Calculated properties

r²SCAN gives hafnium-site cadmium in monoclinic hafnium(IV) oxide (M_tot = 1 μ_B at q = +1, M_tot = 0 μ_B at q = 0) (remark: the same atoms are lower as another defect; from an extrapolated curve; such values missed their lab check) a structural relaxation energy of the q = +1 state from the atomic positions of the q = 0 state of 0.60 eV and a Huang–Rhys factor for lattice relaxation after the charge-state change 0 → +1, evaluated in charge state +1 of 16.